At the DD-PBE0 level, substitutional N on the O site in amorphous In-Zn-O (In:Zn = 1:2) (first shell of the O site before the defect is introduced: Zn at 1.96 Å, In at 2.22, 2.23 and 2.26 Å) (remark: a learned potential made the glass; not checked against measurements, and a related check on crystals missed; a single hole may be bound too weakly; one site in one model) shows an effective correlation energy U_eff of -0.02 eV.
At the r2SCAN+rVV10 level, the reaction Si-O + HF → Si-F + H-O of one molecule with one Si-O bond in low-density a-SiO2 (transition structure for scission of a representative 1.61 Å bond in a 146° Si–O–Si bridge, target Si bound to 4 O, departing O to 2 Si) (remark: the glass is a bond-switching model; the attacked bond doesn't fully break) shows a partial charge of the attacked silicon from Bader analysis of 3.26 e, a Bader charge of the leaving oxygen of -1.56 e, a net atomic charge of the molecule's F from Bader analysis of -0.81 e and an AIM charge on the hydrogen atom being transferred of 0.69 e.